Computed values

crystal	symmetry	system	functional	result
monoclinic ZrO2	P21/c	C on O's site next to Y on Zr's site, charge 0, spin 1/2, on the O site with 3 Zr at a mean 2.09 Å, about C1 symmetry	PBEsol on HSE06 geometries	total spin population on the C atoms 0.63 electrons; total spin population on the O atoms 0.25 electrons; total spin population on the Y atoms 0.00 electrons; total spin population on the Zr atoms 0.12 electrons
C	Fd-3m	Mg on C's site next to S on C's site, charge +1, spin 1/2, about C3v symmetry	HSE06	total spin population on the C atoms 0.84 electrons; total spin population on the Mg atoms 0.06 electrons; total spin population on the S atoms 0.10 electrons
zinc-blende SiC	-	Mg substitutional on Si, S = 1/2 defect in 3C, Q = -1, ~C_3v	HSE06	total spin population on the C atoms 0.92 electrons; total spin population on the Mg atoms 0.05 electrons; total spin population on the Si atoms 0.03 electrons